MgSn$_5$ [No. 189] (+0.75% strain applied along the [0001] axis) was studied in PET-MAD-S 1.6 (machine-learned potential), where its lowest optical phonon at the zone centre (negative if imaginary) equals -31.88 cm⁻¹.

SnC2N4 [Pn-3m] was studied in DFT-PBEsol, where its formation energy equals 0.36 eV per atom.

Within HSEsol, LaPdGa$_6$ [No. 123] is found to have a computed band gap of 0.00 eV.

ZnCd$_4$S$_2$Se$_3$ [No. 160] (under biaxial strain of -2% in the (0001) plane) was studied in DFT-PBEsol, where its computed band gap equals 0.45 eV.

Within HSE03, CdSiF$_6$ [No. 148] is found to have a computed band gap of 7.16 eV.

Within r2SCAN+D3(BJ), ZrTiTe$_4$ [No. 10] (-3% uniaxial deformation along [001], cell otherwise fixed) (remark: doubtful) is found to have a density of states within about 0.2 eV of the Fermi level of 0.306 states/eV per atom.

Be$_2$Cd$_3$SeS$_4$ [No. 8] was studied in DFT (r2SCAN) (remark: without LO-TO splitting), where its highest zone-center phonon equals 538 cm⁻¹.

As [No. 166] was studied in M06-HF, where its computed band gap equals 5.84 eV. In the lab, As (amorphous) shows a band gap of 1.18 eV (300 K).

LaCu$_2$GeSi [No. 107] was studied in DFT-PBEsol, where its lowest optical phonon at the zone centre (negative if imaginary) equals 75.28 cm⁻¹.

Zr4In2BC [P-3m1] was studied in DFT-PBEsol, where its lowest optical phonon at the zone centre (negative if imaginary) equals 57.35 cm⁻¹, its resistivity from phonons at 300 K (in the basal plane) equals 22.02 μΩ cm, its resistivity from phonons at 300 K (along c) equals 272.2 μΩ cm, its electron-phonon coupling constant λ equals 0.464 and its electrons' mean free path at 300 K equals 5.541 nm.

Within MACE-MPA-0 (machine-learned potential), TiHf$_4$AlC$_2$ [No. 187] is found to have a volume of 16.7 Å³ per atom.

Within AM05, Cs$_2$HfCl$_4$Br$_2$ [No. 12] (remark: doubtful) is found to have an electron effective mass of 2.09 electron masses.